H-terminated Si0.5Ge0.5(100)-(2×1) (one H per dimer atom), Ru atom (in O3Ru; bonded to 3 O, and to Ge of the surface) of reacted RuO4 (split into O3Ru (on Ge and Si) and O (on Si)), coverage 0.82 per nm² | r2SCAN+rVV10 (remark: one random arrangement of the alloy; other products may be lower) | minimum bond distance r_min(Ru–O) 1.67 Å | longest Ru-O bond distance 1.96 Å | d(Ru–Ge_surf) 2.55 Å | vertical distance above the highest heavy atom of the adsorbate-free surface 0.9 Å
adsorbate-free Ru (0001) facet, Ru atom (in O3Ru; bonded to 3 O, and to 2 Ru of the surface) of the adsorbed product of the step RuO4 → RuO3* + O*, coverage 0.99 per nm² | r2SCAN+rVV10 (remark: the product may have lower forms) | minimum bond distance r_min(Ru–O) 1.67 Å | longest Ru-O bond distance 1.96 Å | shortest bond length Ru-Ru (to the surface) 2.54 Å | longest bond length Ru-Ru (to the surface) 2.64 Å | vertical distance above the highest heavy atom of the adsorbate-free surface 2.1 Å
(0001) face of SiC (4H polytype) in which every outermost silicon atom carries one hydrogen atom, Ru atom (in H3O4Ru; bonded to 4 O, and to 2 Si and C of the surface) of reacted RuO4 (split into ORu (on C and Si) and 3 × OH (with H from the slab, on Si)), coverage 1.02 per nm² | r2SCAN+rVV10 (remark: other products may be lower) | minimum bond distance r_min(Ru–O) 1.74 Å | longest Ru-O bond distance 2.25 Å | shortest adsorbate–surface Ru–Si distance 2.33 Å | maximum Ru–Si bond distance to the substrate 2.48 Å | d(Ru–C_surf) 2.42 Å | vertical distance above the highest heavy atom of the adsorbate-free surface 1.8 Å
dried non-crystalline SiO2 with strained, surface-exposed Si and free OH at an areal density of 1.4 nm⁻², Ru atom (bonded to 4 O, and to O of the surface) of intact adsorbed RuO4, coverage 0.69 per nm² | r2SCAN+rVV10 (remark: one small patch, and a learned potential made the glass; the surface is metastable, as it has a lower form) | minimum bond distance r_min(Ru–O) 1.67 Å | longest Ru-O bond distance 1.80 Å | d(Ru–O_surf) 2.29 Å | vertical distance above the highest heavy atom of the adsorbate-free surface 0.4 Å